Computed values

At the r²SCAN with spin–orbit coupling level, CsBiBeS3 in P21/m shows a valence-band spin splitting of 0.00 meV, a valence-band spin-splitting strength αv of 0.00 eV Å, a conduction-band spin splitting of 0.00 meV and a spin-splitting coefficient αCB of 0.00 eV Å.
At the r²SCAN+U level, tetragonal RbKNpO4 in No. 107 shows an E_f of -2.66 eV atom⁻¹.
According to DFT (r2SCAN), rhombohedral CoNi3Cu in No. 160 has a saturation magnetization of 0.84 T and a spin polarisation at the Fermi level of -67 %.
At the DFT (r2SCAN) level, rhombohedral Ba2NH (barium nitride hydride) in No. 166 shows a barium 5p occupation number per atom of 6.0, an occupied Ba 5p band centre relative to the VBM of -12.55 eV, a nitrogen 2p occupation number per atom of 4.7, an occupied N 2p band centre relative to the VBM of -0.49 eV, a hydrogen 1s occupation number per atom of 1.6 and an occupied H 1s band centre relative to the VBM of -2.74 eV.